Computed values

Na4Sn2Sb2IBr in R3m, no. 160, temperature: 600, bands: hse06, carriers: electrons, doping: 19
functional: strained cells' stresses (r2SCAN+rVV10)
longitudinal modulus, as AMSET was given it: 44 GPa

ruthenium tetraphosphide (RuP4) in P41212, no. 92, temperature: 600, bands: hse06, carriers: holes, doping: 19
functional: strained cells' stresses (r2SCAN)
longitudinal modulus, as AMSET was given it: 308 GPa

Cu2SiTe3 in Cc, temperature: 900, bands: hse06, carriers: holes, doping: 19
functional: strained cells' stresses (r2SCAN)
longitudinal modulus, as AMSET was given it: 96 GPa

Cu2ZnGeTeS3 in Cm, no. 8
functional: strained cells' stresses (r2SCAN)
longitudinal modulus, as AMSET was given it: 117 GPa